DFT results

We ran r2SCANh on MgZrN2 [R-3m] and found that its net spin moment is 0.00 μB/atom.